Computed values

Crystal & Space group & System & Theory & Result \\
\hline
CuAsSe (011) & Pnma, #62 & - & r2SCAN & workfunction 5.11 eV \\
Pb3Nb4O13 & R3m, #160 & - & r2SCAN & volumetric mass density 6.66 g/cc; energy relative to competing phases 9 meV/atom; atomization energy per atom 6.03 eV per atom \\
TlNdTe4 & P4/nbm & - & HSE06+D3 & V/N 32.0 Å3/atom \\
LiPd7 (110) & Fm-3m, #225 & - & r2SCAN & E_surf 1.72 J/m2 \\
KLiMgSe2 & I-4m2 & - & HSE06 & V/N 25.4 Å3/atom \\
Ti3Nb2C4 (201) & C2/m, #12 & - & r2SCAN & workfunction 3.59 eV \\
Ag2HgGeTe2Se2 & C2 & interstitial Ga & the study of a defect in HSE06 (with r2SCAN+rVV10's lattice and size correction) & deepest defect transition level measured from the nearer of the VBM and CBM (HSE06) 0.18 eV \\
ZrSi2O6 (100) & C2/c, #15 & - & r2SCAN & E_surf 1.35 J/m2 \\